Simulation summary

MACE-MPA-0 (machine-learned potential) run on AuVO₂ [R3̄m, rhombohedral] (remark: without LO-TO splitting) finished: highest zone-center phonon = 516 cm-1
GGA-PBEsol run on TaIrCo₂ [P4/mmm, tetragonal] (remark: without LO-TO splitting) finished: highest zone-center phonon = 243 cm-1
SevenNet-0 (machine-learned potential) run on Y4P3F3 [P2/m] (remark: without LO-TO splitting) finished: highest zone-center phonon = 472 cm-1
MACE-MPA-0 (machine-learned potential) run on AgMg [Pm3̄m, cubic] (remark: without LO-TO splitting) finished: highest zone-center phonon = 186 cm-1
GGA-PBEsol run on Y₂TaNbO₈ [C2, monoclinic], uniaxial [001] strain of -0.75% (remark: without LO-TO splitting) finished: highest zone-center phonon = 806 cm-1
PET-OMat-S (machine-learned potential) run on Pb3S2Se [I4/mmm], -1% biaxial strain in the (001) plane (remark: without LO-TO splitting) finished: highest zone-center phonon = 169 cm-1
r²SCAN run on CsO₃Br [R3m, rhombohedral] (remark: without LO-TO splitting) finished: highest zone-center phonon = 796 cm-1
MACE-MPA-0 (machine-learned potential) run on Mg₃Cd₄O₇ [R3m, rhombohedral] (remark: without LO-TO splitting) finished: highest zone-center phonon = 568 cm-1